## Sc3GaAs4 (space group P3m1)
DFT-r2SCAN results
ΔEf: -0.99 eV atom⁻¹